Calculated properties

At the r2SCAN+rVV10 level, an Al atom (bonded to 2 C and Cl, and to O of the surface) of intact adsorbed AlMe2Cl on bare monoclinic HfO2(001) (coverage 0.95 per nm²) (remark: the surface is metastable, as it has a lower form; a bond of the surface opens) shows a minimum bond distance r$_{min}$(Al–C) of 1.94 Å, a maximum bond distance r$_{max}$(Al–C) of 1.95 Å, an Al-Cl bond distance of 2.43 Å, a bond length between adsorbate Al and surface O of 1.80 Å and a height along the surface normal, measured from the adsorbate-free slab's topmost heavy atom of 1.8 Å.

According to r2SCAN+rVV10, an Al atom (bonded to 3 C, and to O of the surface) of intact adsorbed AlEt3 on β-Si$_3$N$_4$ (0001) with surface densities of 6.0 nm⁻² for OH and 6.0 nm⁻² for NH (surface coverage 0.67 nm⁻²) (remark: the surface is metastable, as it has a lower form) has a minimum bond distance r$_{min}$(Al–C) of 1.97 Å, a maximum bond distance r$_{max}$(Al–C) of 2.00 Å, a bond length between adsorbate Al and surface O of 1.98 Å and a height along the surface normal, measured from the adsorbate-free slab's topmost heavy atom of 1.9 Å.